Calculated properties

Sc3In2Al3N8 (Cm); LDA; hole mass (harmonic mean over directions) 0.515 m_e
Y2GeSiO7 (Cm); GGA-PBE (remark: doubtful); hole mass (harmonic mean over directions) 2.858 m_e
beta-sodium disulfide, +1.5% biaxial strain in the (11-20) plane; SCAN (remark: doubtful); hole mass (harmonic mean over directions) 1.033 m_e
Li<sub>2</sub>Na<sub>2</sub>TeSe (R3m); LDA; hole mass (harmonic mean over directions) 0.592 m_e; shear modulus (Hill average) 12.94 GPa; Young's modulus (Hill average) 33.75 GPa; elastic constant C11 44.01 GPa; elastic constant C12 20.97 GPa
zincblende gallium(III) phosphide (F-43m), -2% biaxial strain in the (110) plane; GGA-PBEsol; hole mass (harmonic mean over directions) 0.219 m_e; energy relative to the unstrained cell 9.909 meV/atom; mean in-plane stress, positive in tension -3.877 GPa; vs expt.: unstrained GaP (sphalerite, F-43m): hole mass 0.67 m_e
BiFeO3 (R3m); r²SCAN; hole mass (harmonic mean over directions) 1.108 m_e; largest spin moment on one atom 3.958 μB; vs expt.: BiFeO3 (R3c): ordered moment 3.75 μB (for Fe)
rubidium germanium iodide (P2<sub>1</sub>/m); LDA; hole mass (harmonic mean over directions) 0.960 m_e
zirconium titanate (P-4m2); LAK (remark: doubtful); hole mass (harmonic mean over directions) 1.265 m_e
magnesium phosphide (P-3m1); GGA-PBEsol; hole mass (harmonic mean over directions) 0.296 m_e; shear modulus (Hill average) 30.17 GPa; Young's modulus (Hill average) 78.27 GPa; elastic constant C11 118.3 GPa; elastic constant C12 55.66 GPa
H4ScNF4 (I4/mcm), at 4 GPa; r2SCAN+D3(BJ) (remark: doubtful); hole mass (harmonic mean over directions) 1.463 m_e
Ge2SeSO6 (Pm); SCAN; hole mass (harmonic mean over directions) 1.707 m_e
Au<sub>4</sub>SSe (Amm2); PW91 (remark: doubtful: the gap is so narrow that the bands may be inverted); hole mass (harmonic mean over directions) 0.134 m_e